First-principles data

crystal	space group	functional	density-of-states-mass-weighted electron mobility [cm²/Vs]	electron mobility μ_n parallel to c (tetragonal, trigonal or hexagonal symmetry) [cm²/Vs]
Ag2GaAlTe4	I-4	PBEsol, with HSE06's band energies	73	1700